First-principles data

Crystal	Space group	Case	Functional	Remark	Result
MnPd4Al3	R-3m, No. 166	-	r2SCAN + spin-orbit coupling	-	orbital magnetic moment of manganese with spins along c 0.009 μB; local orbital moment on Mn for spin quantisation along the a axis 0.011 μB
Y2Co2Al	Immm	-	r2SCAN + spin-orbit coupling	-	orbital magnetic moment of aluminum with spins along c -0.004 μB; local orbital moment on Y for spin quantisation along the a axis -0.003 μB; local orbital moment on Co for spin quantisation along the a axis 0.078 μB; local orbital moment on Al for spin quantisation along the a axis 0.002 μB
Sr2Ca2Zn	I4/mmm	-	r2SCAN meta-GGA	-	EFG tensor eigenvalue Vzz for Sr -3.46 ×10²¹ V/m²; asymmetry parameter η of the Sr EFG tensor 0.28; magnitude of the Sr quadrupole coupling constant 25.5 MHz; highest-frequency Sr NQR line 4.23 MHz; EFG tensor eigenvalue Vzz for Ca 0.71 ×10²¹ V/m²; asymmetry parameter η of the Ca EFG tensor 0.13
AcAuZn	P63/mmc, No. 194	-	r2SCAN meta-GGA	-	EFG tensor eigenvalue Vzz for Au 36.4 ×10²¹ V/m²; asymmetry parameter η of the Au EFG tensor 0.00; magnitude of the Au quadrupole coupling constant 482 MHz; highest-frequency Au NQR line 241 MHz
CsFePuS3	P21/m	-	r2SCAN+rVV10	-	Fe 3d projected DOS at the Fermi level (states/eV per Fe atom) 0.47; Pu 6d projected DOS at the Fermi level (states/eV per Pu atom) 0.041; Pu 5f projected DOS at the Fermi level (states/eV per Pu atom) 0.11; S 3p projected DOS at the Fermi level (states/eV per S atom) 0.022
LaHO (lanthanum oxyhydride)	P4/nmm, No. 129	n-type carriers	r2SCAN + spin-orbit coupling	-	(PF/τ)_max (600 K) 17 ×10¹⁰ W/(m K² s); (PF/τ)_max (900 K) 31 ×10¹⁰ W/(m K² s)
CoRhTaO6	P42nm, No. 102	-	r2SCAN+U	-	enthalpy of formation -1.86 eV per atom
La2Pd6Au	P-3m1, No. 164	-	r2SCAN meta-GGA	-	EFG tensor eigenvalue Vzz for La 0.92 ×10²¹ V/m²; magnitude of the La quadrupole coupling constant 4.58 MHz; highest-frequency La NQR line 0.982 MHz
Ti12IrIn3	P4/mmm, No. 123	-	r2SCAN meta-GGA	-	EFG tensor eigenvalue Vzz for Ir 21.7 ×10²¹ V/m²; asymmetry parameter η of the Ir EFG tensor 0.00; magnitude of the Ir quadrupole coupling constant 428 MHz; highest-frequency Ir NQR line 214 MHz
Rb2Ag2UTe4	C2/m, No. 12	-	r2SCAN+rVV10	-	per-atom electron population of the occupied Rb(4p) states 6.0; centroid of the occupied Rb 4p PDOS (E_VBM = 0) -11.66 eV; per-atom electron population of the occupied Ag(4d) states 9.9; centroid of the occupied Ag 4d PDOS (E_VBM = 0) -4.25 eV; per-atom electron population of the occupied U(6d) states 2.4; per-atom electron population of the occupied U(5f) states 3.0
BaIrSn	C2/m, No. 12	193Ir Mössbauer spectroscopy	r2SCAN meta-GGA	-	Ir quadrupole splitting 4.14 mm/s; EFG tensor eigenvalue Vzz for Ir 26.4 ×10²¹ V/m²; asymmetry parameter η of the Ir EFG tensor 0.30
α-barium hexafluorozirconate	-	holes	HSE06 + spin-orbit coupling	The holes are so heavy that they may hop rather than move in bands, which the calculation assumes	Seebeck coefficient (1e+18 cm⁻³ doping, 600 K) 835 μV K⁻¹; Seebeck coefficient (1e+19 cm⁻³ doping, 600 K) 637 μV K⁻¹; Seebeck coefficient (1e+20 cm⁻³ doping, 600 K) 438 μV K⁻¹; Seebeck coefficient (1e+21 cm⁻³ doping, 600 K) 242 μV K⁻¹
ZrMnAs	P-62m, No. 189	-	r2SCAN + spin-orbit coupling	-	MAE per unit volume 0.018 MJ/m³; E_MAE 0.0055 meV per magnetic atom
Sc4FeRh3	I4/mmm, No. 139	-	r2SCAN meta-GGA	-	maximum ρλ over the transport axes 24.2 ×10⁻¹⁶ Ω m²
SrCa2P2	P-3m1, No. 164	substitutional manganese on the calcium site (Mn_Ca), in the growth that favours it most	r2SCAN+rVV10 with HSE06 band edges	-	formation energy in the +3 charge state with the Fermi level at the valence band maximum 0.30 eV; formation energy in the +2 charge state with the Fermi level at the valence band maximum 0.23 eV; formation energy in the +1 charge state with the Fermi level at the valence band maximum 0.36 eV; formation energy in the 0 charge state with the Fermi level at the valence band maximum 0.68 eV
Ti3NbIr2	Cmmm, No. 65	-	r2SCAN meta-GGA	-	E_above_hull 3 meV per atom